Calculated properties

trigonal NiAl₂ (#164) was studied in r²SCAN (remark: without LO-TO splitting), where its highest zone-center phonon equals 371 cm-1.

Within r²SCAN, cubic Ta₃SiGe₄ (#215) (remark: without LO-TO splitting) is found to have a highest zone-center phonon of 301 cm-1.